Calculated properties

Crystal  Symmetry  Functional  Remark  Isotropic aggregate V_S [km/s]  Elastic-constant Debye temperature T_D [K]
triclinic RbScZnBrCl5  P1  SevenNet-l3i5+D3(BJ) (machine-learned potential)  -  1.516  164.8
orthorhombic FeRuB2  Imm2  GGA-PBEsol  -  4.337  685.9
orthorhombic RbKCl2F2  Cmcm  GGA-PBEsol  -  1.758  206.2
Lu4Si3GeS4  I-42m  MACE-MPA-0 (machine-learned potential)  -  2.980  370.7
orthorhombic Ge7C  Amm2  GGA-PBEsol  -  2.944  359.1
monoclinic GaAlAs2  P2_1/m  GGA-PBEsol  -  2.921  338.3
orthorhombic In5N2PAs2  Imm2  GGA-PBEsol  -  2.329  278.2
triclinic Cu2HgBr2ClI  P1  PET-OMAD-S (machine-learned potential)  -  1.181  130.7
orthorhombic SrYAgSe3  Cmcm  GGA-PBEsol  -  1.679  193.2
monoclinic InGa3BNP4  Cm  PET-OMAD-S (machine-learned potential)  -  3.404  437.3
triclinic Sc4Te5S  P-1  PET-OMAD-S (machine-learned potential)  -  2.458  270.5
tetragonal Ti4Al3Ag  I4/mmm  PET-OMAD-S (machine-learned potential)  -  3.303  436.1
cubic Nb6PdRh  Pm-3  PET-OMAD-S (machine-learned potential)  -  2.750  358.2
Fe3CoSn8  P422  PET-OMat-S (machine-learned potential)  not the ground state  2.474  304.5
monoclinic Ti6TaMoGe4  C2/m  MACE-MPA-0 (machine-learned potential)  -  2.798  372.3
monoclinic ZrNb3Pd4Ga4  Cm  PET-OMat-S (machine-learned potential)  -  2.434  321.1